Simulation summary

Crystal & Case & Functional & Remark & Quadrupole coupling C_Q of ¹⁷O [MHz] \\
\hline
amorphous InGaZnO$_{4}$ quenched at 3 K/ps & O atom (bonded to 1 In, 1 Ga and 2 Zn; 3.75 Å from the defect) at an O vacancy (charge +2; the missing O was bonded to 3 Ga; nearest metals Ga at 1.7 Å, Ga at 2.1 Å, Ga at 2.7 Å, Ga at 2.7 Å and In at 3.3 Å) & LAK on r2SCAN geometries & such values missed their lab check; a learned potential made the glass; includes a lasting rearrangement of the glass & -3.16 \\